At the HISS level, a vacancy of As in zinc-blende AlAs [F-43m] (net spin 0 μB at charge +3 and 1 μB at charge +2) (remark: one charge is never the lowest (negative U); other motions may carry the capture; such barriers missed their lab check, and real ones can be far lower) shows a Marcus barrier height for electron trapping at the defect with charge +3 of 0.67 eV.
According to LC-ωPBE-D3(BJ)/SMD//B3LYP-D4, the aqueous cleavage of the Si-H bond of Si(CH3)3-H (a cluster model of hydrogen-rich SiC or SiCO) by OH⁻ (3 further explicit waters, etchant at 1 mol/L, associative path) (remark: this method missed its lab check) has a ΔG of the reactant complex vs. separated reactants (25 °C) of 33.1 kJ/mol, a relative Gibbs energy of TS1 (Si-O formation, 25 °C, separated reactants taken as zero) of 87.0 kJ/mol, a ΔG of the first intermediate (adduct) vs. separated reactants at 25 °C of 77.2 kJ/mol, a Gibbs energy at 25 °C of the second transition state, where the silicon–hydrogen bond breaks, referenced to infinitely separated reactants of 84.6 kJ/mol, a Gibbs free energy change at 25 °C from the separated reactants to the second intermediate, with the bond broken and a new group bonded to the central atom of 37.6 kJ/mol and a Gibbs free energy change from the separated reactants to the product complex at 25 °C of -65.6 kJ/mol.
According to binary-encounter-Bethe (BEB) theory on G0W0 levels//ωB97X-D3(BJ), gaseous SbF2 (name: antimony difluoride) (remark: not checked against measurements) has a total electron-impact ionization cross section Q<sub>ion</sub>(70 eV) of 6.20 Å², a total electron-impact ionization cross section Q<sub>ion</sub>(100 eV) of 6.26 Å², a total electron-impact ionization cross section Q<sub>ion</sub>(200 eV) of 5.31 Å², a total electron-impact ionization cross section Q<sub>ion</sub>(500 eV) of 3.32 Å² and a total electron-impact ionization cross section Q<sub>ion</sub>(1000 eV) of 2.06 Å².
At the r2SCAN level, an O atom (bonded to 1 In, 2 Ga and 1 Zn; 3.95 Å from the defect) at interstitial H (charge +1; as a hydroxyl; nearest metals Zn at 2.4 Å, Ga at 2.7 Å, Zn at 2.8 Å, Ga at 2.8 Å and Zn at 2.9 Å) in amorphous InGaZnO4 of low density (5.53 g/cm³) (remark: not checked against measurements; a learned potential made the glass; without the cell's charged background, about 0.2 eV higher per unit of positive charge; with the core hole its sign may differ) shows an O 1s binding energy shift without final-state effects, relative to the O average in the defect-free film of 0.70 eV and an initial-state chemical shift of the O 1s XPS binding energy from the same atom's defect-free value of 0.04 eV.